Calculated properties

Task: estimate the r2SCAN+SOC result for YNb₂Ru₃(110) surface [P4/mmm, No. 123] (4.4-Å-thick slab).
Answer: electronic DOS in a window of about ±0.2 eV centered on the Fermi energy 0.694 states/eV per atom

Task: estimate the DFT-LDA result for a (010)-oriented slab of Sc₂ZrNiAu₂Al₃ (~12 Å thick ({10-10} of the parent hexagonal lattice), outermost Au replaced by Hg).
Answer: electronic DOS in a window of about ±0.2 eV centered on the Fermi energy 0.648 states/eV per atom